Computed values

HfZrTiN₃ [P6̄m2] by PET-MAD-S 1.6 (machine-learned potential) -> V/N 11.0 A^3/atom
LaRh2ZnIn2 [Cccm] by SG4 (remark: doubtful) -> density of states N(E) averaged over approximately E_F ± 0.4 eV 0.677 states/eV per atom